{"formula": "β-silicon nitride", "case": "Si monovacancy, charge 0, spin 1, about Cs symmetry, nucleus: N with 1 N at 1.50 Å and 2 Si at 1.73 to 1.77 Å, part of the defect, 3.86 Å from the atom with the most spin", "xc": "PBEsol on HSE06 geometries", "isotropic part of the nitrogen-14 hyperfine tensor [MHz]": -0.20, "dipolar hyperfine coupling T of ¹⁴N (A∥ = A_iso + 2T) [MHz]": 0.03, "quadrupolar coupling constant CQ for nitrogen-14 [MHz]": 6.58, "spin-up minus spin-down electron count in the atom's Voronoi cell [electrons]": 0.000}
{"formula": "wurtzite gallium(III) nitride", "case": "Ga-site Cu, charge 0, spin 1, about Cs symmetry, nucleus: N with 3 Ga at 1.91 to 1.95 Å and 1 Cu at 1.96 Å, 1.96 Å from the atom with the most spin, mean of 2 alike", "xc": "r²SCAN on HSE06 geometries", "remark": "in a test radical the isotropic part was over 25% off the all-electron value", "isotropic part of the nitrogen-14 hyperfine tensor [MHz]": 7.43, "dipolar hyperfine coupling T of ¹⁴N (A∥ = A_iso + 2T) [MHz]": 2.89}
{"formula": "wurtzite aluminum nitride", "case": "H interstitial defect complexed with an Al monovacancy, charge 0, spin 1, about Cs symmetry, nucleus: N with 3 Al at 1.87 to 1.89 Å, with the most spin, mean of 2 alike", "xc": "PBEsol on HSE06 geometries", "isotropic part of the nitrogen-14 hyperfine tensor [MHz]": 9.49, "dipolar hyperfine coupling T of ¹⁴N (A∥ = A_iso + 2T) [MHz]": 13.8, "quadrupolar coupling constant CQ for nitrogen-14 [MHz]": 4.02, "spin-up minus spin-down electron count in the atom's Voronoi cell [electrons]": 0.618}
{"formula": "sinoite (disilicon dinitride oxide)", "case": "Si-site Cu, charge 0, spin 3/2, about C1 symmetry, nucleus: N with 2 Si at 1.68 to 1.69 Å and 1 Cu at 1.87 Å, 1.87 Å from the atom with the most spin", "xc": "DFT-HSE06", "isotropic part of the nitrogen-14 hyperfine tensor [MHz]": 7.67, "dipolar hyperfine coupling T of ¹⁴N (A∥ = A_iso + 2T) [MHz]": 4.46, "quadrupolar coupling constant CQ for nitrogen-14 [MHz]": -2.17, "η": 0.73, "spin-up minus spin-down electron count in the atom's Voronoi cell [electrons]": 0.276, "Ns↑ − Ns↓ in the atom's PAW sphere [electrons]": 0.011}